DFT results

formula	case	theory	remark	result
unmodified platinum (111)	ordered monolayer of the thiol C7H8S (R-SH → RS* + ½ H2, R = benzyl), grafting density 3.75 molecules/nm², 1 per simulation cell	r2SCAN+rVV10 on rev-vdW-DF2 geometries	not checked against measurements	grafting energy per molecule from the vapour onto the ungrafted surface (favourable when negative) -2.15 eV; work function of the bare surface 5.85 eV
clean NiAl(110) surface	ordered monolayer of the carboxylic acid C7H5F9O2 (R-COOH → RCOO* + ½ H2, R = 1H,1H,2H,2H-perfluorohexyl), grafting density 2.89 molecules/nm², 1 per simulation cell	optB88-vdW on rev-vdW-DF2 geometries	not checked against measurements	grafting energy per molecule from the vapour onto the ungrafted surface (favourable when negative) -2.32 eV
bare Au(111)	ordered monolayer of the sulfonic acid C10H5F17O3S (R-SO3H → RSO3* + ½ H2, R = 1H,1H,2H,2H-perfluorodecyl), 3.43 molecules per nm², 1 per cell	r2SCAN+rVV10 on rev-vdW-DF2 geometries	not checked against measurements; without the herringbone reconstruction	grafting energy per molecule from the vapour onto the ungrafted surface (favourable when negative) -1.20 eV; work function of the bare surface 5.28 eV
clean wurtzite ZnO(10-10)	ordered monolayer of the phosphonic acid C2H7O3P (R-PO(OH)2 → RPO3H* + H*, R = ethyl, H* on a surface anion), grafting density 2.39 molecules/nm², 2 per simulation cell	optB88-vdW on rev-vdW-DF2 geometries	not checked against measurements; protons moved, so the layer isn't quite the equation's product	grafting energy per molecule from the vapour onto the ungrafted surface (favourable when negative) -3.65 eV